Computed values

RuPtAgAl [No. 216]; r2SCAN; N(E) within ~0.2 eV of E_F 0.852 states/eV per atom; average electron speed at the Fermi level 3.786 10⁵ m/s
ZrSi3Ge4 [Pmm2]; PBEsol; N(E) within ~0.2 eV of E_F 0.190 states/eV per atom
Ca2Zn3Si [R-3m], on the lattice of Ca2Hg3Si; revPBE; N(E) within ~0.2 eV of E_F 0.594 states/eV per atom
KCuH3 [No. 221]; LDA (remark: doubtful); N(E) within ~0.2 eV of E_F 0.129 states/eV per atom